Compound	Space group	Theory	Result	experiment
orthorhombic RaBaI3	Cmc21	r2SCAN+rVV10	formation energy -1.86 eV per atom	-
orthorhombic NiSi2P3	Imm2	DFT-PBE	bulk modulus 105 GPa	-
tetragonal WBO4	I41/amd	DFT (r2SCAN)	calculated band gap 0.70 eV	-
tetragonal Fe2Pt2Al	I4/mmm	DFT (r2SCAN)	density 12.85 g/cm³; energy above competing phases 56 meV/atom; cohesive energy 5.40 eV/atom; states at Fermi level 0.51 per eV per atom	-
Ta5W2Re2Sn	R-3m	DFT (r2SCAN)	formation energy -0.16 eV per atom	-
triclinic Ag2VO2(AsO4)	P-1	DFT (r2SCAN)	volume 13.1 Å³ per atom	-
MnFeCo3	P2/m	DFT (r2SCAN)	volume 11.6 Å³ per atom	-
tetragonal Ag3TaSe4	I-42m	DFT-PBE	formation energy -0.33 eV per atom	-
rhombohedral K3Mn2P2F	R-3m	DFT (r2SCAN)	magnetic moment 0.00 μB per atom	-
monoclinic Li2HgGeSe4	Pc	DFT (r2SCAN)	density 4.99 g/cm³; energy above competing phases -5 meV/atom; cohesive energy 2.96 eV/atom	Li2HgGeSe4 (orthorhombic, Pmn21): density 5.119 g/cm³ (calculated from X-ray cell)
Cd2B2O5	P-1	DFT (r2SCAN)	density 5.14 g/cm³; energy above competing phases -3 meV/atom; cohesive energy 5.25 eV/atom	-
monoclinic KInSnS4	P2/m	DFT-PBE	density 3.43 g/cm³; cohesive energy 3.38 eV/atom	KInSnS4 (hexagonal): density 3.249 g/cm³ (calculated from X-ray cell)
tetragonal GdCu2O4Cl	P4/mmm	DFT (r2SCAN)	magnetic moment 0.65 μB per atom	-
monoclinic Li3Ti2VO6	C2/m	DFT (r2SCAN)	density 4.06 g/cm³; energy above competing phases 13 meV/atom; cohesive energy 5.76 eV/atom; states at Fermi level 0.20 per eV per atom	-
cubic Na6(SO4)2S	Fm-3m	r2SCAN+rVV10	density 2.51 g/cm³; cohesive energy 4.12 eV/atom	-
orthorhombic Re3BC	Cmcm	DFT (r2SCAN)	formation energy 0.12 eV per atom	-